Simulation summary

Formula; Case; Theory; Result
aqueous [SiF5(OH)]²⁻ ion; singlet with an octahedral ligand arrangement; ωB97M-V/SMD//B3LYP-D4 with no outer waters; "lowest Wiberg index of any silicon–fluorine bond 0.48; largest Si–F Wiberg bond order 0.49; WBI(Si–OH) 0.58"
neutral complex [SiF3(OH)(H2O)] in water; trigonal-bipyramidal geometry, singlet state; ωB97M-V/SMD//B3LYP-D4 with no outer waters; "lowest Wiberg index of any silicon–fluorine bond 0.58; largest Si–F Wiberg bond order 0.62; WBI(Si–OH) 0.78; silicon–water Wiberg bond order (WBO) 0.30"